Simulation summary

polar orthorhombic Hf0.5Zr0.5O2 (space group 29) with cation-site Ca at 6.25% and compensating O vacancies on 3.12% of the O sublattice, in-plane cell vectors of the polar phase's (001) plane scaled by +2% biaxial strain, own orientation of lowest energy, one special quasi-random Hf15Zr15Ca2O62 cell by r²SCAN+rVV10 -> mean net Bader charge of Ca 1.59 e, mean net Bader charge of Hf 2.72 e, mean net Bader charge of Zr 2.68 e, mean net Bader charge of O -1.36 e
hydrogen interstitial near the interface between orthorhombic Hf0.5Zr0.5O2(100) and amorphous Al2O3, 3.5 Å from interface 1 in a-Al2O3, bonded to 1 O for q = +1 and to 2 Al for q = -1 by r2SCAN (remark: one site in one model; a metastable level in HSE06; the same calculation in HSE06 missed its lab check) -> (0/-1) charge transition level above the VBM of orthorhombic Hf0.5Zr0.5O2 1.83 eV
2H-WSe2 (P63/mmc) with a substitutional N_Se density of 3.2×10²⁰ cm⁻³ (1% of the Se sublattice), bulk layered material, ordered neutral dopants, lattice constants fixed at pristine r2SCAN+rVV10 values, SOC neglected by r²SCAN on r²SCAN+rVV10 geometries (remark: not checked against measurements; its carriers are neither clearly free nor bound) -> ΔEC on doping (host-core aligned) 0.033 eV, Bloch spectral weight of the CB edge 96 %, atom-projected weight of N at the conduction band edge EC 0.1 %, minority-spin CBM minus majority-spin CBM 0.007 eV
gaseous GaH(OMe)2, name: hydridodimethoxogallium by binary-encounter-Bethe (BEB) theory on G0W0 levels//ωB97X-D3(BJ) (remark: not checked against measurements) -> electron-impact total ionization cross section (TICS) at 12 eV 0.378 Å², electron-impact total ionization cross section (TICS) at 15 eV 1.44 Å², electron-impact total ionization cross section (TICS) at 20 eV 4.12 Å², electron-impact total ionization cross section (TICS) at 30 eV 8.12 Å², electron-impact total ionization cross section (TICS) at 50 eV 11.8 Å², electron-impact total ionization cross section (TICS) at 70 eV 12.9 Å²
gas-phase dissociative ionization e⁻ + SeMe(NHtBu) → Se(NHtBu)⁺ + CH3 + 2 e⁻ by r²SCAN-D4//ωB97X-D3(BJ) (remark: not checked against measurements) -> thermochemical onset at 0 K 9.79 eV
bare monoclinic ZrO2(-111), C atom (bonded to 3 H and C; 2.1 Å above the adsorbate-free surface's top heavy atom; one of 2 alike) of intact adsorbed GaEt3, coverage 0.75 per nm² by r²SCAN ΔSCF on r²SCAN+rVV10 geometries (remark: its lab check passed, but had no case like this) -> C 1s binding energy (referenced to the vacuum level of the adsorbate-free surface, calibrated to one measured line) 289.17 eV
one Zr atom on free-standing monolayer 1H-MoTe2 with one Te vacancy in the upper face by r²SCAN+rVV10 (remark: this method missed its lab check) -> binding energy at the most stable site, relative to the free atom (positive = bound) 6.86 eV, energy of the transition state for crossing the sheet, with the free atom as zero -2.61 eV, most favourable site energy per Zr atom relative to bulk Zr -0.91 eV, transition-state energy for passing through the sheet, relative to bulk Zr 3.35 eV, ΔE at the most stable site, relative to an adatom on the defect-free sheet -4.62 eV, energy of the penetration transition state referenced to the adatom on the pristine sheet -0.36 eV
cubic OsAl [#221], anti-site disordering, order parameter η = 0.75 (η = 1 ordered, η = 0 random), parallel initial spins, ions fixed, isotropic average, Mott two-current model (channel conductivities added) by r²SCAN + Kubo-Greenwood on PBEsol geometries (remark: not checked against measurements; spin mixing could raise it; spin-orbit coupling, which is left out, would probably raise it; some moments ended antiparallel, which may not be the lowest order; this functional tends to overestimate metals' moments; relaxed without spin) -> residual electrical resistivity 153 μΩ-cm
(101) surface of α-cristobalite SiO2 with 4.9 Q³ silanols/nm², band of the bend of CH bonded to two C and Hf (the 5th highest in wavenumber of 6 such; 4 modes per cell) at the reacting site before the step O-Hf(C5H5)2Cl* + H2O → O-Hf(C5H5)2(OH)* + HCl (earlier: HfCp2Cl2 binds at O-H and loses Cl as HCl), 1.6 nm² supercell by PBEsol (remark: not checked against measurements; rough, from few k-points) -> infrared band strength per cell, summed over the two in-plane axes 47 km/mol
the gas-phase protolysis YCl3 + HI → YCl2I + HCl by ωB97X-D3(BJ) -> length of the reacting Y–Cl bond in the first reactant 2.43 Å, Mayer's bond order for the reacting yttrium-chlorine bond in the first-listed reactant 1.02, Y Hirshfeld charge (first reactant) 0.87 e, bond distance d(H–I) (reactant 2, reacting bond) 1.61 Å, Mayer bond index for the H-I bond that reacts in the second reactant 0.99
amorphous oxide of Ga and Zn in the atomic ratio 2:1, O atom (bonded to 2 Ga and 1 Zn; 2.56 Å from the defect) at an O vacancy (charge 0; the missing O was bonded to 3 Ga; nearest metals Ga at 1.4 Å, Ga at 1.9 Å, Ga at 2.7 Å, Zn at 3.2 Å and Ga at 3.5 Å) by r2SCAN (remark: not checked against measurements; a learned potential made the glass; with the core hole its sign may differ) -> initial-state chemical shift of the O 1s binding energy from its mean in the defect-free film 0.05 eV, initial-state contribution to the O 1s binding energy shift, referenced to the same atom with no defect present 0.23 eV
α-aluminium oxide [#167], point defect Ir_{Al}, charge -3, spin 1/2, about C1 symmetry, nucleus: O with 4 Al at 1.84 to 2.02 Å, 2.76 Å from the atom with the most spin by r²SCAN on HSE06 geometries (remark: this charge is never the stable one; in a test radical the isotropic part was over 25% off the all-electron value) -> isotropic ¹⁷O hyperfine constant A_iso -81.5 MHz, ¹⁷O anisotropic hfi parameter (A∥ − a)/2 -9.67 MHz